Computed values

When the point defect Ta(Hf) in HfSc₄N₄ in I4/m (1 of 4 replaced) is calculated with DFT (r2SCAN), the unit-cell edge length a is 7.137 Å, the unit cell dimension c is 4.512 Å, the average distance from the impurity site to the 4 nearest atoms is 2.204 Å and the per-atom volume change ΔV/V0 is -0.724 %.

We ran BEEF-vdW on the (0001) surface of Ni3AuSb8 in R-3 (7.3 Å film) and found that its work function Φ is 4.72 eV.

We ran optB86b-vdW on the point defect Hᵢ⁰ in SnSrP₂O₈ in P3̄ (36-atom simulation cell, with respect to the elemental phases) (remark: doubtful: it includes the strain energy of another functional's geometry) and found that its defect formation energy is 1.08 eV.

When Zn₂Ba₄PNAs₂ in Pm is calculated with DFT (PBEsol), the theoretical Eg is 0.39 eV.

We ran r2SCAN+rVV10 on the point defect Mn(Pd) in PdTa in P4/nmm (1 of 16 replaced) and found that its energy of substitution is 1.56 eV.

When the point defect Nb(Ta) in AlNiCoTa in F4̄3m (1 of 8 replaced) is calculated with PET-OMat-S (machine-learned potential), the energy of substitution is 0.17 eV.

We ran hybrid DFT (HSE06) on a (100) thin film of Ba₂OHI (thickness ≈ 12 Å, indices referred to the ordered cell) and found that its EA is 1.18 eV.

We ran hybrid DFT (HSE06) on RuTa₂N₃ in P6̄2m and found that its DOS near EF (about ±0.2 eV) is 0.259 states/eV per atom.

When AuRb₃KBr₂Cl in Pm is calculated with DFT (r2SCAN), the E_f is -1.65 eV/atom.

We ran r2SCAN0 on In substituting for Ga (next to 1 N) in Ga3AlNP3 in P3m1 (1 in 12) and found that its theoretical widest DOS gap near the Fermi level EF is 0.974 eV and its theoretical energy separation between the highest filled and lowest empty states is 0.974 eV.

We ran DFT (r2SCAN) on the (110) face of ordered MgIn₀.₈Al₀.₂ in P4/mmm (film thickness 6.8 Å) and found that its mean nearest-neighbour (NN) spacing is 3.031 Å, its separation of the film's two opposite outermost atomic planes is 4.835 Å and its minimum atomic pair distance r_min is 2.775 Å.

We ran HSE06+D3(BJ) on the point defect Cl(Se) (site 2 of 5) in Al₄Ga₄Te₃Se₅ in P3m1 (1 of 20 replaced) (remark: doubtful) and found that its total magnetic moment per cell is 0.500 Bohr magnetons and its maximum atom-resolved spin moment is 0.021 Bohr magnetons.

We ran MS-B86bl on the (100) surface of Zr3Ga3Al in C2/m (9.7 Å film) and found that its work function Φ is 3.61 eV.

When Sn₂HfGeO₈ in Immm is calculated with mBEEF (remark: doubtful: it includes the strain energy of another functional's geometry), the E_f is -2.30 eV/atom.

When the point defect Rb(Sr) in Al₄SrO₇ in C2/c (1 of 4 replaced) is calculated with WC, the total magnetic moment per cell is 1 Bohr magnetons and the maximum atom-resolved spin moment is 0.492 Bohr magnetons.

When a two-dimensional structure of SnSSe in P6₃mc (3 ML) is calculated with r2SCAN+D3(BJ), the hole conductivity effective mass (directional harmonic mean) is 0.422 mₑ.

When the (110) surface of HoAsO4 in I41/amd (10.0 Å film) is calculated with SevenNet-l3i5 (machine-learned potential), the surface energy γ is 0.80 J m-2.

When the point defect v(W)⁰ in WV₃ in Fm3̄m (32-atom host supercell) is calculated with DFT (r2SCAN), the average outward displacement of the defect's nearest neighbors is -0.141 Å and the maximum host-atom displacement is 0.141 Å.

We ran hybrid DFT (HSE06) on the (10-10) surface of beta-SrCN2 in R-3m (3.4 Å film) and found that its surface energy γ is 0.71 J m-2.

We ran optB88-vdW on Sn₂CaS₃ in I4/mmm (remark: without LO-TO splitting) and found that its highest Γ-point phonon frequency is 219 1/cm.

We ran DFT (PBEsol) on the (112̄0) face of HgSnS₂ in P3̄m1 (film thickness 9.1 Å) and found that its VBM depth below vacuum is 5.18 eV.

When a neutral Al vacancy (next to 1 P and 3 Sb) in Al4PAsSb2 in R3m (32-atom cell, from the pure elements) is calculated with DFT (PBEsol) (remark: doubtful), the defect formation energy is 2.10 eV.

We ran DFT (r2SCAN) on the point defect V(Pd)⁰ (next to 4 La and 8 Pd) in Pd₆ZrLa in P4/mmm (32-atom host supercell) and found that its DOS near EF (about ±0.4 eV) is 0.186 states/eV per atom.

When the point defect v(C)⁰ (next to 1 Nb, 3 Ta and 2 V) in NbTa₂VC₄ in I4̄m2 (32-atom simulation cell, with respect to the elemental phases) is calculated with r2SCAN+SOC, the defect formation energy is 0.32 eV.